Calculated properties

With HSE06 on r2SCAN geometries, we obtain for an In atom (bonded to 5 O; to 4 O without the defect; 2.61 Å from the defect) at an O vacancy holding two H (charge +2; as one H on metal and a hydroxyl; the missing O was bonded to 3 In and 1 Zn; nearest metals In at 2.1 Å, In at 2.1 Å, In at 2.6 Å, Zn at 2.7 Å and Ga at 3.2 Å) in a-InGaZnO4 obtained at a quenching rate of 3 K ps⁻¹ (remark: such values missed their lab check, which had only other elements; a learned potential made the glass) a C_Q(¹¹⁵In) of -379 MHz.